Crystal & System & Method & Remark & Result \\
\hline
a bilayer of HfSSe (S-Hf-Se from the bottom) on HfSe2 in AbC AcB stacking & sites lettered from the bottom, anions in capitals, strained to a common lattice & rev-vdW-DF2 & not checked against measurements; sensitive to the choice of valence shells & perpendicular distance between facing atomic planes of neighbouring layers 3.070 angstrom \\
bilayer of α-In2Se3-type In2Te3 (fourfold side up) on α-In2Se3-type In2Te3 (fourfold side down) in AbBcA BcAaB stacking & stacking sequence read from the bottom up, capital letters denote anions & LDA & not checked against measurements; a layer's own planes slip at some shifts, so it may keep its form only by symmetry & perpendicular distance between facing atomic planes of neighbouring layers 2.663 angstrom; interlayer shear mode frequency in the rigid-layer approximation 17.6 cm⁻¹; rigid-layer breathing mode frequency 22.0 cm⁻¹ \\
SnSSe (Se-Sn-S from the bottom) on SnSe$_{2}$ bilayer in AbC AbC stacking & bottom-up stacking notation, uppercase anions, strained into a commensurate 1×1 cell & rev-vdW-DF2 & not checked against measurements; sensitive to the choice of valence shells & perpendicular distance between facing atomic planes of neighbouring layers 2.951 angstrom \\
parallel bilayer of GaSe-type AlSe in AbbA BccB stacking & stacking sequence read from the bottom up, capital letters denote anions & rev-vdW-DF2 & not checked against measurements; sensitive to the choice of valence shells & perpendicular distance between facing atomic planes of neighbouring layers 3.271 angstrom \\